PBEsol+DMFT run on orthorhombic silicon(IV) sulfide (space group Ibam), Rh_Si defect, 6.25% Rh doping finished: largest persistent d-electron local moment in the paramagnet = 0.630 Bohr magnetons, largest instantaneous d-shell moment m_inst = 1.339 Bohr magnetons
RS-DDH run on potassium manganese trichloride (space group I4/mcm) finished: computed largest eigenvalue gap in the neighborhood of the Fermi level = 6.179 eV, computed HOMO-LUMO energy gap ΔEHL = 6.179 eV, largest single-site spin moment (m_max) = 4.532 Bohr magnetons; vs lab value: KMnCl3 (α, Pnma): ordered moment = 4.6 μB (for Mn)
r²SCAN run on TiFeIrGa(110) (space group F-43m), film 4.2 angstroms in thickness (remark: doubtful) finished: work function φ = 4.44 eV
SevenNet-0 (machine-learned potential) run on Ag2CuAl2 (space group R3m), Pd_Cu defect, 1 in every 7 substituted finished: substitutional energy = -1.13 eV
LDA run on CoCuAl (space group P21/m), V_Co (q = 0) defect, 24-site supercell, all Δμ = 0 relative to the elemental phases (remark: doubtful: it includes the strain energy of another functional's geometry) finished: E_f = 0.91 eV
r2SCAN+rVV10 run on manganese monoboride (space group Cmcm), Co_Mn defect, 1 in every 12 substituted finished: density of states within about 0.4 eV of the Fermi energy = 0.371 states/eV per atom, degree of spin polarisation around EF = -0.53 %, net magnetic moment of the simulation cell (spin only) = 24.83 Bohr magnetons, largest single-site spin moment (m_max) = 2.401 Bohr magnetons
r2SCAN-L run on MgHg2S3 (space group Imm2) finished: computed Eg^dir = 0.802 eV
LAK run on Li6Ba4TaNbN8 (space group C2) finished: me* = 1.01 m_e
HSEsol run on heazlewoodite-type nickel subselenide(10-10), film 10.3 angstroms in thickness (remark: doubtful: it includes the strain energy of another functional's geometry) finished: surface energy γ = 0.99 J m-2
HSE12s run on Hf2ZrTiN4 (space group P4/mmm), C_N defect (next to 4 Hf and 2 Zr), 1 in every 16 substituted finished: density of states within about 0.4 eV of the Fermi energy = 0.312 states/eV per atom
r²SCAN run on MgY4Te5 (space group I4/m), V_Y (q = 0) defect, calculated in a cell of 30 atoms finished: density of states within about 0.4 eV of the Fermi energy = 0.458 states/eV per atom
r²SCAN run on In2AlAs3(010) (space group Imm2), film 12.6 angstroms in thickness finished: conduction band minimum below the vacuum level = 3.90 eV